According to BEEF-vdW, substitutional Ag on the Hg site in MgHgO2 in #166 (on 1 of 13 sublattice sites) has a calculated largest energy gap near the Fermi level of 2.025 eV and a calculated E_LUMO − E_HOMO of 0.000 eV. At the OFR2 level, the Y3Cu2Al(110) surface in #123 (9.7 Å slab) (remark: doubtful: it includes the strain energy of another functional's geometry) shows a surface energy per unit area of 1.2 J/m2.